KSTl in P21/m; PBEsol; shear sound speed (polycrystalline): 1.393 km s⁻¹; Debye temperature from elastic constants: 147.8 K
BaBe2P2 in P-3m1; PBEsol; C44: 28.88 GPa; Poisson's ratio (Hill): 0.276; speed of sound (longitudinal, polycrystalline): 5.625 km s⁻¹; shear sound speed (polycrystalline): 3.131 km s⁻¹; Debye temperature from elastic constants: 394.1 K
Al4Bi2InP3 in R3m; SCAN0; calculated lowest direct band-gap energy E_dir: 1.147 eV
Al3BP3Sb in P3m1; HSE06 (remark: without LO-TO splitting); top zone-centre optical mode: 590 1/cm
Sr2ZnO3 in Immm; LDA; average electronic part of the relative permittivity: 4.539; mean long-wavelength refractive index: 2.131
CdHgTe5Zn3 in R3m; PET-OMAD-S (machine-learned potential); heat of formation: -0.3 eV per atom
F3MoO3Rb3 in R3; LDA; heat of formation: -2.7 eV per atom
rhombohedral bismuth telluride, uniaxial strain ∥ [1-100]: -1.2%; rVV10; E_strained − E_unstrained: 0.720 meV/atom; tension-positive uniaxial stress: -0.528 GPa
CGaGd3 in Pm-3m; PET-OMat-S (machine-learned potential); heat of formation: -0.4 eV per atom
CLiLu in F-43m, lattice fixed to that of LiScC; DD-RSH-CAM; calculated lowest direct band-gap energy E_dir: 1.301 eV
Mo3TaTi2 in P3m1; EAM (force field); C44: 62.39 GPa; Poisson's ratio (Hill): 0.310; speed of sound (longitudinal, polycrystalline): 5.443 km s⁻¹; shear sound speed (polycrystalline): 2.858 km s⁻¹; Debye temperature from elastic constants: 372.4 K
GaHfIr2 in I4/mmm, (001) biaxial strain, ε = -1.6%; r2SCAN+D3(BJ); volume: 15 Å3/atom
AgAlAu2 in Cmmm; LDA; heat of formation: -0.2 eV per atom
MoAl2 in P2/m; r2SCAN; avg. NN distance at the Mo site (12 neighbors): 2.784 Å
ordered Mg0.25Cd0.75Te in Pmm2; r2SCAN; calculated lowest direct band-gap energy E_dir: 1.573 eV
HfInPd in Cmcm; r2SCAN; EPC constant λ: 0.540; mean free path of electrons at 300 K: 4.234 nm